crystal & space group & system & functional & remark & B0 [GPa] \\
\hline
Ti₂V₂Si₄As₃P & I4mm & - & PET-OMat-S (machine-learned potential) & - & 140 \\
LiHfIrSn & F4̄3m & - & DFT-PBEsol & - & 159 \\
TiSeS4 & P2/m & - & HSE06+D3 & - & 33 \\
Mo₃Rh & Pm3̄n & - & DFT-r2SCAN & - & 280 \\
Sr₂Sb₂O₇ (strontium pyroantimonate) & Cmcm & - & MACE-MPA-0+D3(BJ) (machine-learned potential) & - & 120 \\
LuTaSe4 & P2/c & - & MACE-MPA-0 (machine-learned potential) & - & 53 \\
Ta₄W₃Ru & C2/m & - & MACE-MPA-0 (machine-learned potential) & - & 293 \\
Cd₅S₃SeTe & R3m & - & SevenNet-l3i5 (machine-learned potential) & - & 64 \\
LiCd₂GaTe₄ & I4̄2m & on the lattice of LiCd2InTe4 & PET-OMAD-S (machine-learned potential) & - & 26 \\
MnWN2 & P63/mmc & - & DFT-r2SCAN & doubtful & 267 \\
GdScO₃ (gadolinium scandate) & P6₃/mmc & - & MACE-MPA-0 (machine-learned potential) & - & 142 \\
Sc2FeC2 & C2/m & - & PET-OMat-S (machine-learned potential) & - & 130 \\